{"formula": "Li2Al2GeTe6", "sg": "I-42d", "xc": "r2SCAN+rVV10", "formation energy [eV/atom]": -0.6}